Within PBEsol, Sb-site P in V6GeSb (Pm-3) (1 in 4) is found to have a substitutional energy of -1.88 eV.